{"compound": "Ta7VC8", "space_group": "P-1", "system": "neutral C vacancy (site 1 of 4), 32-atom cell, from the pure elements", "method": "r2SCAN", "formation energy E_f [eV]": 0.76}
{"compound": "KNaSn2Cl6", "space_group": "R3", "system": "neutral Sn interstitial, 30-atom cell, from the pure elements", "method": "AM05", "remark": "doubtful: it includes the strain energy of another functional's geometry", "formation energy E_f [eV]": 1.62}
{"compound": "Hf4NbN4", "space_group": "I4/m", "system": "neutral N interstitial, 36-atom cell, from the pure elements", "method": "HSE06", "remark": "doubtful: it includes the strain energy of another functional's geometry", "formation energy E_f [eV]": -2.35}
{"compound": "VTaO₄", "space_group": "P2/c", "system": "neutral Ta self-interstitial (Taᵢ), 24-atom host supercell, chemical potentials taken from the elemental phases", "method": "PBEsol", "remark": "doubtful", "formation energy E_f [eV]": 0.26}
{"compound": "TiCu₂Ge", "space_group": "P4/mmm", "system": "neutral vacancy on the Cu sublattice (VCu), 32-atom host supercell, chemical potentials taken from the elemental phases", "method": "SevenNet-l3i5 (machine-learned potential)", "formation energy E_f [eV]": 0.51}
{"compound": "In₅GaN₄As₂", "space_group": "Cm", "system": "neutral Ga self-interstitial (Gaᵢ), 24-atom host supercell, chemical potentials taken from the elemental phases", "method": "r2SCAN", "formation energy E_f [eV]": 2.76}
{"compound": "Zr₆B₂CS₃", "space_group": "P1̄", "system": "neutral vacancy on the S sublattice (VS) (site 1 of 2), 36-atom host supercell, chemical potentials taken from the elemental phases", "method": "r2SCAN+SOC", "remark": "doubtful: it includes the strain energy of another functional's geometry", "formation energy E_f [eV]": 3.94}
{"compound": "Mg₂LaZn₄", "space_group": "I4/mmm", "system": "neutral vacancy on the La sublattice (VLa), 28-atom host supercell, chemical potentials taken from the elemental phases", "method": "PET-OMAD-S (machine-learned potential)", "formation energy E_f [eV]": 2.15}
{"compound": "CsMgInAs₂", "space_group": "C2/m", "system": "neutral vacancy on the Cs sublattice (VCs), 30-atom host supercell, chemical potentials taken from the elemental phases", "method": "HSE06", "remark": "doubtful: it includes the strain energy of another functional's geometry", "formation energy E_f [eV]": 2.71}
{"compound": "Ag₂CdSnS₄", "space_group": "Pm", "system": "neutral Ag self-interstitial (Agᵢ), 32-atom host supercell, chemical potentials taken from the elemental phases", "method": "r2SCAN", "formation energy E_f [eV]": 0.63}
{"compound": "Sr5Ga2Sn", "space_group": "Fmmm", "system": "neutral Sr vacancy (8-fold site), 32-atom cell, from the pure elements", "method": "LDA", "remark": "doubtful: it includes the strain energy of another functional's geometry", "formation energy E_f [eV]": 1.75}
{"compound": "Hf3Co2Ga4", "space_group": "P3", "system": "neutral Hf-on-Ga antisite (12-fold site), 27-atom cell, from the pure elements", "method": "PET-OMat-S (machine-learned potential)", "formation energy E_f [eV]": 0.80}
{"compound": "Hf3Ta2NbC6", "space_group": "P-3m1", "system": "neutral Hf vacancy (site 1 of 2), 36-atom cell, from the pure elements", "method": "OFR2", "remark": "doubtful: it includes the strain energy of another functional's geometry", "formation energy E_f [eV]": 6.51}
{"compound": "Hf2TaSe4Te2", "space_group": "P3m1", "system": "neutral Se vacancy (site 3 of 4), 36-atom cell, from the pure elements", "method": "SCAN+rVV10", "remark": "doubtful: it includes the strain energy of another functional's geometry", "formation energy E_f [eV]": 4.08}
{"compound": "CuGeAsTe", "space_group": "R3m", "system": "neutral As interstitial, 28-atom cell, from the pure elements", "method": "HSE06", "remark": "doubtful: it includes the strain energy of another functional's geometry", "formation energy E_f [eV]": 2.19}
{"compound": "In₄Ga₂Se₅S", "space_group": "P3m1", "system": "neutral vacancy on the In sublattice (VIn) (site 2 of 4), 36-atom host supercell, chemical potentials taken from the elemental phases", "method": "SCAN+rVV10", "remark": "doubtful: it includes the strain energy of another functional's geometry", "formation energy E_f [eV]": 2.57}
{"compound": "Y₂Pt₉Ag", "space_group": "P4/mmm", "system": "neutral vacancy on the Pt sublattice (VPt) (site 4 of 4), 24-atom host supercell, chemical potentials taken from the elemental phases", "method": "BEEF-vdW", "remark": "doubtful: it includes the strain energy of another functional's geometry", "formation energy E_f [eV]": 0.90}
{"compound": "Ca₅Mg", "space_group": "P4/mmm", "system": "neutral vacancy on the Mg sublattice (VMg), calcium-rich, 24 atoms/cell", "method": "HSE06", "remark": "doubtful: it includes the strain energy of another functional's geometry", "formation energy E_f [eV]": 0.65}
{"compound": "ScAgGa", "space_group": "P6̄m2", "system": "neutral H interstitial (Hᵢ), 36-atom host supercell, chemical potentials taken from the elemental phases", "method": "r2SCAN-L", "remark": "doubtful: it includes the strain energy of another functional's geometry", "formation energy E_f [eV]": 0.10}
{"compound": "Fe₁₄CoSi", "space_group": "Cmmm", "system": "neutral antisite Si on the Fe sublattice (SiFe) (site 3 of 6), 32-atom host supercell, chemical potentials taken from the elemental phases", "method": "PET-OMat-S (machine-learned potential)", "formation energy E_f [eV]": -1.19}
{"compound": "Y₈CN₃", "space_group": "R3̄m", "system": "neutral Y self-interstitial (Yᵢ), 48-atom host supercell, chemical potentials taken from the elemental phases", "method": "HSE06", "remark": "doubtful: it includes the strain energy of another functional's geometry", "formation energy E_f [eV]": 4.25}
{"compound": "BaPd₆Sb₄", "space_group": "P6̄m2", "system": "neutral antisite Sb on the Pd sublattice (SbPd) (6-fold site), 33-atom host supercell, chemical potentials taken from the elemental phases", "method": "HSE06", "remark": "doubtful: it includes the strain energy of another functional's geometry", "formation energy E_f [eV]": 1.61}
{"compound": "D019 WIr3", "space_group": "P63/mmc", "system": "neutral Ir vacancy, 24-atom cell, Ir-rich", "method": "PBEsol", "formation energy E_f [eV]": 2.75}
{"compound": "V₁₁Fe", "space_group": "C2/m", "system": "neutral vacancy on the vanadium sublattice (v_{V}) (site 4 of 5), iron-rich, 24 atoms/cell", "method": "HSE06", "remark": "doubtful: it includes the strain energy of another functional's geometry", "formation energy E_f [eV]": 3.56}
{"compound": "CaZrF6", "space_group": "Cmme", "system": "neutral Ca vacancy, 32-atom cell, from the pure elements", "method": "r2SCAN+D3(BJ)", "formation energy E_f [eV]": 15.11}
{"compound": "Ta₃Nb₂CrC₆", "space_group": "P3m1", "system": "neutral antisite Cr on the Ta sublattice (CrTa) (site 2 of 3), 48-atom host supercell, chemical potentials taken from the elemental phases", "method": "mBEEF", "remark": "doubtful: it includes the strain energy of another functional's geometry", "formation energy E_f [eV]": 1.71}
{"compound": "SrCa₂Pt₈Pd", "space_group": "C2/m", "system": "neutral antisite Pt on the Ca sublattice (PtCa), 36-atom host supercell, chemical potentials taken from the elemental phases", "method": "optB88-vdW", "remark": "doubtful: it includes the strain energy of another functional's geometry", "formation energy E_f [eV]": 3.36}
{"compound": "GaAl₆PAs₆", "space_group": "R3m", "system": "neutral antisite P on the Al sublattice (PAl) (site 5 of 6), 42-atom host supercell, chemical potentials taken from the elemental phases", "method": "LDA", "remark": "doubtful: it includes the strain energy of another functional's geometry", "formation energy E_f [eV]": 2.66}
{"compound": "Fe6BGe2", "space_group": "P-62m", "system": "neutral Fe-on-Ge antisite, 27-atom cell, from the pure elements", "method": "r2SCAN", "remark": "doubtful: it includes the strain energy of another functional's geometry", "formation energy E_f [eV]": 0.72}
{"compound": "CsLi₂YBr₆", "space_group": "P1", "system": "neutral vacancy on the Br sublattice (VBr) (site 6 of 6), 30-atom host supercell, chemical potentials taken from the elemental phases", "method": "LDA", "remark": "doubtful: it includes the strain energy of another functional's geometry", "formation energy E_f [eV]": 4.74}
{"compound": "CaSb2O4", "space_group": "C2/m", "system": "neutral H interstitial, 28-atom cell, from the pure elements", "method": "r2SCAN", "remark": "doubtful: it includes the strain energy of another functional's geometry", "formation energy E_f [eV]": 1.35}
{"compound": "Hf₃Rh₂NiInAl₂", "space_group": "Cm", "system": "neutral vacancy on the Hf sublattice (VHf) (site 2 of 2), 27-atom host supercell, chemical potentials taken from the elemental phases", "method": "HSE06", "remark": "doubtful: it includes the strain energy of another functional's geometry", "formation energy E_f [eV]": 3.86}